Calculated properties

1. lead zirconate titanate 50/50 in R3m, Rh_Ti defect: r2SCAN (remark: the spin is unsure) Rh local moment for q = +1 (PAW sphere) 1.05 Bohr magnetons, Rh local moment for q = 0 (PAW sphere) 0.64 Bohr magnetons